Calculated properties

According to HSE06+D3(BJ)//r²SCAN+rVV10, a 4-atom Fe cluster on α-cristobalite SiO2(101) with 4.9 F per nm² (unreacted with the surface) (remark: the same calculation in r2SCAN+rVV10 missed its lab check; rests on an intact structure that is metastable against reacting with the surface) has an energy of the heaped or upright form relative to the flat-lying form of -0.56 eV.

According to PBEsol, cluster of 3 Sb atoms on Rh(111) (unreacted with the surface) (remark: the same calculation in r2SCAN+rVV10 missed its lab check) has an energy of the heaped or upright form relative to the flat-lying form of 3.15 eV.

At the r²SCAN+rVV10 level, Zn_6 cluster on β-Si₃N₄(10-10) with 4.5 NH₂ and 4.5 NH groups per nm² (unreacted with the surface) (remark: this method missed its lab check; a lower structure may have been missed; the flat form may be barely stable, or a saddle) shows an energy of the heaped or upright form relative to the flat-lying form of -1.66 eV.

At the HSE06+D3(BJ)//r²SCAN+rVV10 level, Mg_2 cluster on Si(100)-(2×1) with H on both dimer atoms, one apiece (unreacted with the surface) (remark: the same calculation in r2SCAN+rVV10 missed its lab check) shows an energy of the heaped or upright form relative to the flat-lying form of 0.17 eV.

According to r²SCAN+rVV10, a 4-atom Re cluster on Mo(110) (unreacted with the surface) (remark: this method missed its lab check) has an energy of the heaped or upright form relative to the flat-lying form of 2.25 eV.

At the r²SCAN+rVV10 level, a cluster of 5 Ni atoms on a single layer of 1T-PtSe₂ (unreacted with the surface) (remark: this method missed its lab check; rests on an intact structure that is metastable against reacting with the surface; the heaped form may be barely stable, or a saddle; the flat form isn't level) shows an energy of the heaped or upright form relative to the flat-lying form of 0.02 eV.

According to HSE06+D3(BJ)//r²SCAN+rVV10, Nb_6 on clean α-Al₂O₃(0001) (unreacted with the surface) (remark: the same calculation in r2SCAN+rVV10 missed its lab check; the flat form isn't level) has an energy of the heaped or upright form relative to the flat-lying form of -0.08 eV.

At the PBEsol level, the Re_3 cluster on the clean wurtzite ZnO(10-10) surface (unreacted with the surface) (remark: the same calculation in r2SCAN+rVV10 missed its lab check; rests on an intact structure that is metastable against reacting with the surface; the flat form may be barely stable, or a saddle) shows an energy of the heaped or upright form relative to the flat-lying form of -0.15 eV.

According to PBEsol, a 4-atom Re cluster on bare TaC(100) (unreacted with the surface) (remark: the same calculation in r2SCAN+rVV10 missed its lab check) has an energy of the heaped or upright form relative to the flat-lying form of 3.46 eV.

According to rev-vdW-DF2, zinc cluster (n = 5) on a bare InP(110) substrate (unreacted with the surface) (remark: the same calculation in r2SCAN+rVV10 missed its lab check; the flat form isn't level) has an energy of the heaped or upright form relative to the flat-lying form of 0.20 eV.

According to r²SCAN+rVV10, tin cluster (n = 3) on a bare ZrN(100) substrate (unreacted with the surface) (remark: this method missed its lab check) has an energy of the heaped or upright form relative to the flat-lying form of 0.56 eV.

At the RPBE level, indium cluster (n = 6) on a bare TiC(100) substrate (unreacted with the surface) (remark: the same calculation in r2SCAN+rVV10 missed its lab check; a larger cell may hold a lower, longer shape) shows an energy of the heaped or upright form relative to the flat-lying form of 0.19 eV.

According to RPBE, zinc cluster (n = 2) on a bare NiAl(110) substrate (unreacted with the surface) (remark: the same calculation in r2SCAN+rVV10 missed its lab check) has an energy of the heaped or upright form relative to the flat-lying form of 0.37 eV.

At the PBEsol level, a 4-atom Re cluster on monolayer h-BN (unreacted with the surface) (remark: the same calculation in r2SCAN+rVV10 missed its lab check; the flat form isn't level) shows an energy of the heaped or upright form relative to the flat-lying form of 0.01 eV.

According to r²SCAN+rVV10, cluster of 5 Mn atoms on Ag(111) (unreacted with the surface) (remark: this method missed its lab check) has an energy of the heaped or upright form relative to the flat-lying form of 0.51 eV.

At the r²SCAN+rVV10 level, magnesium cluster (n = 3) on a bare GaAs(110) substrate (unreacted with the surface) (remark: this method missed its lab check; may include a change of the surface itself; the flat form isn't level) shows an energy of the heaped or upright form relative to the flat-lying form of 1.73 eV.

According to PBEsol, a 4-atom Bi cluster on Ir(111) (unreacted with the surface) (remark: the same calculation in r2SCAN+rVV10 missed its lab check) has an energy of the heaped or upright form relative to the flat-lying form of 2.94 eV.

At the r²SCAN+rVV10 level, Co_3 on clean α-MoO₃(010) (unreacted with the surface) (remark: this method missed its lab check; may include a change of the surface itself; an atom lies within the surface) shows an energy of the heaped or upright form relative to the flat-lying form of -0.01 eV.

According to HSE06+D3(BJ)//r²SCAN+rVV10, W_6 on clean rutile TiO₂(110) (unreacted with the surface) (remark: the same calculation in r2SCAN+rVV10 missed its lab check; the program warned about an electronic state; depends on the slab's thickness; the flat form isn't level) has an energy of the heaped or upright form relative to the flat-lying form of -2.00 eV.

According to r²SCAN+rVV10, cobalt cluster (n = 5) on a bare AlN(10-10) substrate (unreacted with the surface) (remark: this method missed its lab check; the program warned about an electronic state) has an energy of the heaped or upright form relative to the flat-lying form of 0.54 eV.

At the r²SCAN+rVV10 level, a 4-atom Re cluster on bare cubic TaN(100), distorted (unreacted with the surface) (remark: this method missed its lab check; rests on an intact structure that is metastable against reacting with the surface; the program warned about an electronic state; the slab's magnetism may be an artefact; a soft, vacancy-free slab, unlike the real crystal) shows an energy of the heaped or upright form relative to the flat-lying form of 0.62 eV.

According to r²SCAN+rVV10, Fe_5 on single-layer MoSe₂ (unreacted with the surface) (remark: this method missed its lab check; the flat form isn't level) has an energy of the heaped or upright form relative to the flat-lying form of -0.28 eV.

According to RPBE, cluster of 2 Zn atoms on Cu(111) (unreacted with the surface) (remark: the same calculation in r2SCAN+rVV10 missed its lab check) has an energy of the heaped or upright form relative to the flat-lying form of 0.38 eV.

At the RPBE level, Mg_4 adsorbed on pristine CoSi₂(111) with an outermost Si-Co-Si trilayer (unreacted with the surface) (remark: the same calculation in r2SCAN+rVV10 missed its lab check) shows an energy of the heaped or upright form relative to the flat-lying form of 0.87 eV.